At the PBEsol (partly with r2SCAN force constants) + T-matrix and Boltzmann transport level, Ta_Al in sapphire (Al2O3) (defects of charge +2 at 1 × 10²⁰ cm⁻³, no scattering by free electrons or holes) (remark: the same calculation in r2SCAN missed its lab check on dopants that give free carriers; the defect's scattering is probably a little low; may not be converged in the phonon mesh) shows a phonon thermal conductivity normal to the c-axis at room temperature of 23.8 W m⁻¹ K⁻¹ and a c-axis lattice thermal conductivity κ_L at room temperature of 23.9 W m⁻¹ K⁻¹. At the r2SCAN+rVV10 level, one He atom in amorphous SiBCN with 8% H (modelled as Si28B24N54C8H10) (at one cell's bottleneck, in a ring of 4 Si, 3 B and 7 N atoms, centred 2.01 Å from the nearest atom of the undisturbed glass, closest contact He to N 2.16 Å, at the transition state) (remark: the glass is a bond-switching model) shows a Bader charge on He of -0.04 e, a max. glass-atom displacement of 0.23 Å and a strain energy stored in the glass of 0.13 eV. According to r2SCAN+rVV10//rev-vdW-DF2, *SiFI2 → *SiI2 + *F on NiSi2(111) (Si-terminated) (remark: the same calculation in rev-vdW-DF2 missed its lab check; a reactant or product has no intact minimum) has a barrier height from the adsorbed reactant to the transition state of 1.10 eV. At the rev-vdW-DF2 level, the elementary step AlH2(N(CH3)2)* → AlH(N(CH3)2)* + H* over the Al-terminated Al3Ti(110) slab shows an Al–H distance in the transition state, breaking bond of 3.12 Å, a TS imaginary mode frequency with a frozen slab (absolute value) of 442 1/cm, a net adsorbate charge at the transition state from Bader analysis of -1.20 e and a ZPE correction to E_a,fwd of -0.07 eV. According to PBEsol ΔSCF on r2SCAN+rVV10 geometries, a C atom (bonded to H, 2 C and Hf; one of 5 alike) of intact adsorbed HfCp(NMe2)3 on clean W(110) surface (0.88 nm⁻² coverage) (remark: not checked against measurements; the hole is probably overscreened in this small cell; a charge-transfer final state, so the main line may lie higher) has a core-level C 1s binding-energy shift (relative to C bonded to H, 2 C and Hf in gaseous HfCp(NMe2)3, after adding the adsorbate-free surface's work function) of 0.12 eV. According to r2SCAN ΔSCF on r2SCAN+rVV10 geometries, a C atom (bonded to 3 H and C; one of 4 alike) of intact adsorbed SiH3(NiPr2) on clean Cu(111) surface (1.14 nm⁻² coverage) (remark: not checked against measurements; at best metastable, as a reacted form is lower) has an initial-state contribution to the C 1s core-level shift relative to C bonded to 3 H and C in gas-phase SiH3(NiPr2) (work function of the adsorbate-free surface added) of 1.00 eV. At the PBEsol (partly with r2SCAN force constants) + T-matrix and Boltzmann transport level, H_O in B1 MgO (defects of charge +1 at 1 × 10²⁰ cm⁻³, no scattering by free electrons or holes) (remark: the same calculation in r2SCAN missed its lab check on dopants that give free carriers) shows a lattice thermal conductivity κ_L at room temperature in the mass-only approximation for defect scattering of 53.5 W m⁻¹ K⁻¹. According to r2SCAN+rVV10, an unsupported 8-cation-layer HfO2 (011) slab cleaved from the monoclinic P21/c phase (pristine surfaces, ε_biaxial = +3%) (remark: not checked against measurements) has a tension-positive in-plane stress of the strain-matched bulk in the direction of the 5.24 Å cell edge of 9.87 GPa, a σ_yy of the identically strained bulk (in-plane y ⊥ 5.24 Å lattice vector, tensile > 0) of 9.09 GPa, an absolute in-plane shear stress of the equally strained bulk along the 5.24 Å lattice vector of 1.04 GPa, a surface stress component parallel to the 5.24 Å lattice vector (positive = tensile) of -2.99 N/m, a surface stress σ_s perpendicular to the 5.24 Å cell vector (negative if compressive) of 0.90 N/m and an absolute in-plane shear surface stress parallel to the 5.24 Å cell edge of 0.68 N/m. According to LC-ωPBE-D3(BJ)/SMD//B3LYP-D4 with no outer waters, the reaction [RuOF4(HF)] + HF ⇌ [RuF6(H2O)] in aqueous solution (remark: not checked against measurements, and ωB97M-V/SMD's mean absolute error on binding constants is 8.1 log units) has a decadic logarithm of K_eq at 25 °C of -28.0. At the optB88-vdW//r2SCAN+rVV10 level, the reaction HfCl4 → HfCl3* + Cl* at a full inhibitor layer of bis(dimethylamino)dimethylsilane (bound by SiMe2(NMe2)2 → SiC4H12N* + C2H6N*; 1.3 per nm²) on clean TiSi2(001) with the C54 structure (cell footprint 1.57 nm²) (remark: not checked against measurements; other bonds change too; the slab has a lower form) shows a ΔE_rxn (separated reactants → adsorbed products) of -3.04 eV. At the vdW-DF2 level, SiH4 on clean CoSi2(111) with a Si-Co-Si trilayer termination (coverage 0.91 per nm², reacted: split into SiH3 (on Co) and H (on Co and Si), 1 Si-H bond opened) (remark: not checked against measurements; other products may be lower) shows an E_ads for reactive adsorption from the gas phase (negative if exothermic) of -0.47 eV. At the RPBE//rev-vdW-DF2 level, CH2CHC(a) → CHCHC(a) + H(a) on the Ir(211) facet shows a barrier height from the adsorbed reactant to the transition state of 0.24 eV. According to optB88-vdW//rev-vdW-DF2, decomposition of adsorbed SiFCH3 to adsorbed CH3 and adsorbed SiF on Co/Si-terminated CoSi(100) (remark: the same calculation in rev-vdW-DF2 missed its lab check) has a barrier height from the adsorbed reactant to the transition state of 0.98 eV. According to rev-vdW-DF2, Co(iPr-amd)2 adsorbed on Co(0001) (iPr-amd: N,N'-diisopropylacetamidinate) has a d_min(Co_ads-Co_surf) of 2.25 Å, a d_min(N–Co), adsorbate N to surface Co of 2.02 Å, a r_max(C–C), adsorbate-internal bonds of 1.53 Å, a max. C-N bond length (adsorbate) of 1.52 Å and a max. Co-N bond length (adsorbate) of 2.31 Å. According to RPBE + a wind-force scattering model, the jump of one matrix aluminum atom into an adjacent vacant aluminum site in Mo3Al8 (C2/m) (2.71 Å hop between equivalent Al 4i sites (nearest neighbor Al at 2.68 Å), jump vector (0.26, 0, -0.08) in fractional coordinates, β = 101°) (remark: the same calculation in r2SCAN missed its lab check; the scattering model may not suit this case; may be far off, as the crystal has few carriers; its sign is often wrong in transition metals) has an electron-wind coefficient K = Z*_wind ρ for current along the jump (negative for a push along the electron flow) of 4406 uOhm cm. According to optB88-vdW//rev-vdW-DF2, the reaction OSiO* → SiO* + O* on Al-terminated γ-TiAl(110) (remark: the same calculation in rev-vdW-DF2 missed its lab check) has a barrier height from the adsorbed reactant to the transition state of 0.32 eV.